DFT results

crystal  space group  theory  plasma energy ħω_p [eV]  root mean square (RMS) electron velocity on the Fermi surface [×10⁵ m/s]  product of resistivity and mean free path [×10⁻¹⁶ Ω m²]  minimum plasma energy ħω_p [eV]  max. plasma freq. [eV]  ρλ product along the best axis [×10⁻¹⁶ Ω m²]
MgInAl2  P4mm  r2SCAN  9.84  13.7  7.24  8.53  10.44  6.55